Computed values

Q: What does SCAN+rVV10 give for Vac<sub>Se</sub>[0] (site 8 of 8) in trigonal ordered In<sub>0.375</sub>Ga<sub>0.625</sub>Se (space group P3m1) (64-atom cell)?
A: The theoretical widest gap near the Fermi level is 0.495 eV and the theoretical gap between filled and empty levels is 0.495 eV.

Task: estimate the optPBE-vdW result for the (10-10) surface of ScZn2 (space group P63/mmc) (9.0 Å film) (remark: doubtful: it includes the strain energy of another functional's geometry).
Answer: surface energy 1.26 J/m²